Calculated properties

Crystal, Case, Theory, Remark, Result
cubic (B1) Al₀.₇₅Sc₀.₂₅N with 8.33% cation-site Zn and 8.33% anion-site O substitution, "fully relaxed Al₃₂Sc₁₂Zn₄N₄₄O₄ supercell, one special quasi-random structure", PBEsol, not checked against measurements, lattice constant a 4.190 Å
reaction Ru(dmpd)2(g) + 14 (CH3)2NNH2(g) → Ru(s) + 14 CH3NCH2(g) + 14 HCN(g) + 25 H2(g), "dmpd: 2,4-dimethylpentadienyl", ωB97M(2) with measured sublimation enthalpies, the same calculation in ωB97M-V missed its lab check, reaction enthalpy at 298 K 19.26 eV
amorphous form of InGaZnO₄, "O atom (bonded to 2 In and 2 Ga; 3.70 Å from the defect) at an O vacancy holding one H (charge +1; as H on metal; the missing O was bonded to 1 In, 2 Ga and 1 Zn; nearest metals Zn at 2.0 Å, Ga at 2.2 Å, In at 2.3 Å, Zn at 3.3 Å and Ga at 3.4 Å)", r²SCAN, such values missed their lab check; a learned potential made the glass; includes a lasting rearrangement of the glass, ¹⁷O quadrupole coupling C_Q (eQV_zz/h) -1.62 MHz; quadrupolar asymmetry parameter η_Q 0.73
a-Si₃N₄ with 4.3 NH₂/nm² and 4.3 NH/nm², "reaction N-H* + Mo(NMe2)4 → N-Mo(NMe2)3* + HNMe2 (Mo(NMe2)4 = tetrakis(dimethylamido)molybdenum) at a full inhibitor layer of acetic acid (bound by AcOH + NH2* → C2H3O2* + NH3; 4.3 per nm²), less one molecule per cell,, simulation cell cross-section 1.16 nm²", optB88-vdW//r2SCAN+rVV10, not checked against measurements; its edge-sharing tetrahedra may be unusually reactive; its electronic state is in doubt; one patch of a glass that a learned potential made; the slab has a lower form, "reaction energy with the products still adsorbed, referenced to the separated reactants -0.35 eV"